Task: estimate the r2SCAN+rVV10 result for a shorted capacitor of wurtzite Al0.67Sc0.33N (0001) between Ti-ended TiN(111) electrodes (8 cation planes thick, ordered alloy with zigzag chains of the rarer cation, rock-salt TiN strained to fit the film, abrupt single-domain model, with Nb in place of the metal of the electrode's first plane at its top interface, polarized away from the top interface) (remark: not checked against measurements; the electrode is strained by up to 5.6%).
Answer: zero-field OOP polarization of the mid-film geometry (layered-hexagonal ref.) 112.0 μC/cm², dielectric displacement at the film centre 115.0 μC/cm² and out-of-plane strain at the film center relative to bulk with the same in-plane lattice parameters 0.8 %

Q: What does r2SCAN+rVV10 give for a ferroelectric Pca2_1 Hf0.5Zr0.5O2(111) film sandwiched between Ru(0001) electrodes under short-circuit conditions (6 cation planes thick, ordered alloy, hcp Ru strained to fit the film, abrupt single-domain model, polarization counted from cubic fluorite, with Sc in place of all the outermost cations and 1/2 O removed for each outermost cation at its top interface, polarized away from the top interface) (remark: not checked against measurements)?
A: The zero-field out-of-plane polarisation of the structure at the film centre, referenced to the cubic fluorite phase is 29.7 μC/cm², the dielectric displacement at the film centre is 29.1 μC/cm², the out-of-plane strain at the film center relative to bulk with the same in-plane lattice parameters is 0.0 % and the average out-of-plane polar cation–anion displacement in the bulk is 0.17 angstrom.

Q: What does r2SCAN+rVV10 give for a tetragonal P4mm BaTiO3(001) ferroelectric capacitor with Fe(001) electrodes under short-circuit boundary conditions (16 cation planes thick, ending in TiO2 below and BaO above, bcc Fe strained to fit the film, abrupt single-domain model, polarized away from the top interface) (remark: not checked against measurements; carriers spilled into the film in r2SCAN+rVV10, so barriers and fields reflect a pinned band edge, not the interface)?
A: The Pz(E = 0) of the mid-film structure is 32.2 μC/cm² and the dielectric displacement at the film centre is 32.3 μC/cm².

Task: estimate the r2SCAN+rVV10 result for a shorted capacitor of monoclinic (P21/c) ZrO2 (001) between Ni(001) electrodes (8 cation planes thick, clamped to the polar phase's lattice, twofold axis a along the polar phase's long axis, fcc Ni strained to fit the film, abrupt single-domain model) (remark: not checked against measurements).
Answer: zero-field out-of-plane polarisation of the structure at the film centre, referenced to the cubic fluorite phase 0.0 μC/cm², dielectric displacement at the film centre 0.0 μC/cm² and out-of-plane strain at the film center relative to bulk with the same in-plane lattice parameters 0.3 %

Q: What does r2SCAN+rVV10 give for a shorted capacitor of polar (Pca21) Hf0.5Zr0.5O2 (001) between W(110) electrodes (8 cation planes thick, ordered alloy, bcc W strained to fit the film, single domain, polarization counted from cubic fluorite, with Sn in place of all the outermost cations at its top interface, polarized toward the top interface) (remark: not checked against measurements; an interface reacted)?
A: The zero-field out-of-plane polarisation of the structure at the film centre, referenced to the cubic fluorite phase is 62.2 μC/cm², the dielectric displacement at the film centre is 63.8 μC/cm² and the out-of-plane strain at the film center relative to bulk with the same in-plane lattice parameters is -0.8 %.

Task: estimate the r2SCAN+rVV10 result for a ferroelectric Pca2_1 ZrO2(001) film sandwiched between W(110) electrodes under short-circuit conditions (8 cation planes thick, bcc W strained to fit the film, abrupt single-domain model, polarization counted from cubic fluorite, with 1 O added for each outermost cation at its top interface, polarized away from the top interface) (remark: not checked against measurements).
Answer: zero-field out-of-plane polarisation of the structure at the film centre, referenced to the cubic fluorite phase 53.7 μC/cm², dielectric displacement at the film centre 53.8 μC/cm², out-of-plane strain at the film center relative to bulk with the same in-plane lattice parameters -0.1 % and average out-of-plane polar cation–anion displacement in the bulk 0.29 angstrom

Q: What does r2SCAN+rVV10 give for a shorted capacitor of polar (Pca21) Hf0.5Zr0.5O2 (111) between Pt(111) electrodes (6 cation planes thick, ordered alloy, fcc Pt strained to fit the film, abrupt single-domain model, polarization counted from cubic fluorite, with Ta in place of all the outermost cations and 1/2 O added for each outermost cation at its top interface, polarized toward the top interface) (remark: not checked against measurements; an electrode reconstructed)?
A: The zero-field out-of-plane polarisation of the structure at the film centre, referenced to the cubic fluorite phase is 25.7 μC/cm², the dielectric displacement at the film centre is 24.8 μC/cm² and the out-of-plane strain at the film center relative to bulk with the same in-plane lattice parameters is 0.3 %.

Q: What does r2SCAN+rVV10 give for a ferroelectric Pca2_1 Hf0.5Zr0.5O2(001) film sandwiched between Mo(110) electrodes under short-circuit conditions (8 cation planes thick, ordered alloy, bcc Mo strained to fit the film, single domain, polarization counted from cubic fluorite, with In in place of all the outermost cations and 1/2 O removed for each outermost cation at its top interface, polarized away from the top interface) (remark: not checked against measurements; an interface reacted)?
A: The zero-field out-of-plane polarisation of the structure at the film centre, referenced to the cubic fluorite phase is 28.4 μC/cm², the dielectric displacement at the film centre is 23.5 μC/cm² and the out-of-plane strain at the film center relative to bulk with the same in-plane lattice parameters is 0.7 %.

Q: What does r2SCAN+rVV10 give for a shorted capacitor of monoclinic (P21/c) Hf0.5Zr0.5O2 (001) between RuAl(110) electrodes (8 cation planes thick, ordered alloy, clamped to the polar phase's lattice, twofold axis a along the polar phase's long axis, CsCl-type RuAl strained to fit the film, abrupt single-domain model) (remark: not checked against measurements)?
A: The zero-field out-of-plane polarisation of the structure at the film centre, referenced to the cubic fluorite phase is 0.0 μC/cm², the dielectric displacement at the film centre is 0.0 μC/cm² and the out-of-plane strain at the film center relative to bulk with the same in-plane lattice parameters is 0.1 %.

Task: estimate the r2SCAN+rVV10 result for a shorted capacitor of polar (Pca21) HfO2 (001) between W(110) electrodes (8 cation planes thick, bcc W strained to fit the film, abrupt single-domain model, polarization counted from cubic fluorite, with 1 O removed for each outermost cation at its top interface, polarized toward the top interface) (remark: not checked against measurements).
Answer: zero-field out-of-plane polarisation of the structure at the film centre, referenced to the cubic fluorite phase 46.1 μC/cm², dielectric displacement at the film centre 43.7 μC/cm², out-of-plane strain at the film center relative to bulk with the same in-plane lattice parameters 0.3 % and average out-of-plane polar cation–anion displacement in the bulk 0.29 angstrom

Q: What does r2SCAN+rVV10 give for a shorted capacitor of wurtzite Al0.86Sc0.14N (0001) between N-ended MoN(0001) electrodes (8 cation planes thick, ordered alloy with zigzag chains of the rarer cation, NiAs-type MoN strained to fit the film, abrupt single-domain model) (remark: not checked against measurements; an electrode reconstructed)?
A: The zero-field OOP polarization of the mid-film geometry (layered-hexagonal ref.) is 125.7 μC/cm² and the out-of-plane strain at the film center relative to bulk with the same in-plane lattice parameters is 0.2 %.